Relaxed structures from a DFT study of the gas-phase protolysis Al(C2H5)2(NH2) + NH3 → Al(C2H5)(NH2)2 + C2H6

They can include metastable forms and fragments. Learned potentials proposed many of the starting structures.

A free molecule (1 Al, 4 C, 12 H and 1 N atoms, singlet), relaxed in ωB97X-D3(BJ):
18
pbc="F F F"
Al -0.008 0 0.012
C -1.787 0.702 -0.406
H -2.345 -0.065 -0.976
H -2.354 0.81 0.538
C -1.784 2.033 -1.175
H -1.269 2.827 -0.609
H -2.801 2.401 -1.394
H -1.259 1.941 -2.141
C 0.337 -1.682 0.953
H -0.169 -1.646 1.936
H -0.173 -2.501 0.411
C 1.825 -2.017 1.137
H 1.986 -2.969 1.671
H 2.344 -2.1 0.167
H 2.348 -1.233 1.711
N 1.398 0.959 -0.5
H 2.361 0.7 -0.349
H 1.351 1.841 -0.987

A free molecule (1 Al, 2 C, 9 H and 2 N atoms, singlet), relaxed in ωB97X-D3(BJ):
14
pbc="F F F"
Al -0.744 -0.359 0.278
C 0.303 0.643 -1.032
H 0.237 0.133 -2.011
H -0.173 1.627 -1.194
C 1.775 0.829 -0.633
H 1.871 1.371 0.323
H 2.35 1.398 -1.384
H 2.286 -0.139 -0.502
N 0.037 -0.957 1.758
H -0.409 -1.468 2.504
H 1.013 -0.822 1.97
N -2.473 -0.685 0.033
H -3.072 -1.203 0.656
H -3 -0.368 -0.766

The reactants' complex (1 Al, 4 C, 15 H and 2 N atoms, singlet), relaxed in ωB97X-D3(BJ):
22
pbc="F F F"
Al -0.75 -0.494 -0.189
C 0.381 -0.122 -1.774
H 0.32 -0.963 -2.49
H -0.072 0.735 -2.308
C 1.858 0.195 -1.486
H 1.969 1.013 -0.753
H 2.423 0.499 -2.385
H 2.393 -0.68 -1.074
C -1.328 1.011 0.958
H -2.138 1.56 0.442
H -1.798 0.626 1.884
C -0.204 1.996 1.32
H 0.244 2.444 0.417
H -0.54 2.831 1.959
H 0.623 1.503 1.864
N -1.917 -1.876 -0.35
H -2.793 -1.926 0.15
H -1.982 -2.449 -1.178
N 0.658 -1.349 1.084
H 0.877 -2.277 0.733
H 0.254 -1.456 2.009
H 1.521 -0.82 1.167
